DFT-r2SCAN gives In2Ni2Mg (Pmmn, No. 59) a V/N of 17.2 Å^3/atom.

r²SCAN+rVV10 predicts that CsMnS2 (C2/m) has a V/N of 29.3 Å^3/atom.